Calculated properties

LDA predicts that Ge2S3Se (R-3m, No. 166) (remark: doubtful) has a DOS within ~0.4 eV of EF of 0.218 states/eV per atom.
PBEsol gives the point defect Si_P in zincblende BP (1 in every 27 substituted) (remark: doubtful) a net spin magnetic moment per cell of 0.000 μ_B and a maximum site-projected spin moment of 0.000 μ_B.
LDA predicts that a (010)-oriented surface of CsInTe3 (P2_1/c, No. 14) (film 6.6 angstroms in thickness) has a calculated E_gap of 1.50 eV.
r2SCAN gives Cd3ZnHgSeTe4 (C222, No. 21) an enthalpy of formation of -0.52 eV per atom.